Computed values

Crystal; Space group; Theory; Result
S₂Sb₂Te; #160; r2SCAN with spin–orbit coupling; "spin-orbit-induced spin splitting in the valence band 89 meV; spin-splitting energy ΔE (CB) 390 meV; SOC-induced spin-splitting parameter α (conduction band) 3.5 eV Å"
Cr₃IrZr₂; #63; r²SCAN; "average Bader volume of Zr 14.8 Å³; average Bader volume of Cr 14.5 Å³; average Bader volume of Ir 24.7 Å³"